Simulation summary

Formula & Case & Theory & Remark & Energy of the transition state relative to the neutral passivated site alone and a hole at the valence edge of 4H-SiC [eV] \\
\hline
a Si dangling bond (backed by three O) near the interface of SiO2 on the polar faces of 4H-SiC & 4.6 Å into the amorphous SiO2 from interface 1, the Si face, (0001), of 4H-SiC against SiO2, total charge +1, reaction: Si-H → bare Si + H on a nearby anion & r²SCAN & one path at one site in one model; the same calculation in HSE06 missed its lab check & 2.84 \\